DFT results

Task: estimate the DFT-r2SCAN result for interstitial H in amorphous Sn-Zn oxide (Sn:Zn = 1:2) (remark: a learned potential made the glass; not checked against measurements; some of its traps are shallow in r2SCAN, and may ionise in a larger cell).
Answer: site-to-site spread (1σ) in the energy of an OH group next to two trapped electrons, referenced to the hydride, for charge state -1 0.30 eV

Q: What does DD-PBE0 give for a-In-Ga-Mg-O (In:Ga:Mg = 1:1:1) containing an H_i defect (remark: a learned potential made the glass; not checked against measurements; some of its traps are shallow in r2SCAN, and may ionise in a larger cell)?
A: The site-to-site spread (1σ) in the energy of an OH group next to two trapped electrons, referenced to the hydride, for charge state -1 is 0.41 eV.